Calculated properties

With HSE12s, we obtain for MgCd2S3(010) (Cmc21, #36) (thickness t = 10.6 Å) a theoretical bandgap energy of 3.06 eV.
Calculations on a (110) film of Ta3In (about 7 Å thick) with HSE06 yield a theoretical bandgap energy of 0.00 eV.